DFT results

r2SCAN+rVV10 run on Rb2NiCr2Te4 in Fmmm finished: bulk modulus = 19 GPa
r²SCAN run on MgBe8P6 in P2/c finished: bulk modulus = 91 GPa
PBEsol run on Mg₂NiRh₅Si₂ in #127 finished: bulk modulus = 178 GPa
r²SCAN run on MgB₁₂H₉ in #164 finished: bulk modulus = 41 GPa